According to r²SCAN, a single niobium impurity atom in Hf3CN2 (space group Immm) has an enthalpy of solution of Nb of -0.80 eV, an enthalpy of dissolution per Nb atom at saturation of 0.18 eV and a Nb impurity relaxation volume Ω_rel of -1.5 Å^3.

At the r²SCAN level, a single niobium impurity atom in GaTi3N2 (space group P6_3/mmc) shows an enthalpy of solution of Nb of -0.25 eV, an enthalpy of dissolution per Nb atom at saturation of 0.47 eV and a Nb impurity relaxation volume Ω_rel of 1.2 Å^3.

At the r²SCAN level, a dilute Nb solute in Rh7Ir3 (space group C2/m) shows an enthalpy of solution of Nb of -2.11 eV, an enthalpy of dissolution per Nb atom at saturation of 0.41 eV and a Nb impurity relaxation volume Ω_rel of 3.6 Å^3.

According to r²SCAN, a single niobium impurity atom in GaTi8N4 (space group I4/m) has an enthalpy of solution of Nb of -0.32 eV, an enthalpy of dissolution per Nb atom at saturation of -0.32 eV and a Nb impurity relaxation volume Ω_rel of 3.2 Å^3.

At the r²SCAN level, a single niobium impurity atom in HfTaC2 (space group R-3m) shows an enthalpy of solution of Nb of -1.32 eV, an enthalpy of dissolution per Nb atom at saturation of -0.02 eV and a Nb impurity relaxation volume Ω_rel of 0.4 Å^3.

At the r²SCAN level, a single niobium impurity atom in Zr7In3N2 (space group Cmmm) shows an enthalpy of solution of Nb of 0.00 eV, an enthalpy of dissolution per Nb atom at saturation of 0.00 eV and a Nb impurity relaxation volume Ω_rel of 1.2 Å^3.

At the r²SCAN level, a dilute Nb solute in Fe5Ir4 (space group I4/mmm) shows an enthalpy of solution of Nb of -0.83 eV, an enthalpy of dissolution per Nb atom at saturation of 1.06 eV and a Nb impurity relaxation volume Ω_rel of 6.1 Å^3.

At the r²SCAN level, a single niobium impurity atom in Ti4MoC4 (space group I4/m) shows an enthalpy of solution of Nb of -0.96 eV, an enthalpy of dissolution per Nb atom at saturation of -0.01 eV and a Nb impurity relaxation volume Ω_rel of 1.7 Å^3.

According to r²SCAN, a dilute Nb solute in Ti9C2N4 (space group P-3c1) has an enthalpy of solution of Nb of 0.02 eV, an enthalpy of dissolution per Nb atom at saturation of 0.02 eV and a Nb impurity relaxation volume Ω_rel of 2.1 Å^3.